- TiP$_{2}$S$_{6}$ [P4$_{2}$/m]: r2SCAN meta-GGA r2SCAN band gap without spin-orbit coupling 1.21 eV
- Bi$_{2}$ZnF$_{12}$ [P$\bar{1}$]: r2SCAN meta-GGA r2SCAN band gap without spin-orbit coupling 2.78 eV
- Cu2Al2Se3S [C2]: r2SCAN meta-GGA r2SCAN band gap without spin-orbit coupling 1.67 eV
- NaCuGa$_{2}$Se$_{4}$ [I$\bar{4}$]: r2SCAN meta-GGA r2SCAN band gap without spin-orbit coupling 1.00 eV
- CuPH$_{2}$Se$_{4}$ [P1]: r2SCAN meta-GGA r2SCAN band gap without spin-orbit coupling 1.46 eV
- K$_{3}$BS$_{3}$ [P2$_{1}$/c]: r2SCAN meta-GGA r2SCAN band gap without spin-orbit coupling 3.03 eV
- C$_{16}$H$_{12}$F$_{5}$NO$_{2}$ [P2$_{1}$]: r2SCAN meta-GGA r2SCAN band gap without spin-orbit coupling 3.10 eV
- Na2PdCl4 [P4/ncc]: r2SCAN meta-GGA r2SCAN band gap without spin-orbit coupling 1.46 eV
- La2HfO5 [Pnma]: r2SCAN meta-GGA r2SCAN band gap without spin-orbit coupling 4.59 eV
- Al$_{3}$BN$_{4}$ [Cm]: r2SCAN meta-GGA r2SCAN band gap without spin-orbit coupling 4.51 eV
- C8H18Cl2N6O4Pt [P-1]: r2SCAN meta-GGA r2SCAN band gap without spin-orbit coupling 3.29 eV
- Ga$_{2}$S$_{3}$ [Imm2]: r2SCAN meta-GGA r2SCAN band gap without spin-orbit coupling 1.95 eV [observed: Ga2S3 (α): optical gap 3.42 eV (77 K)]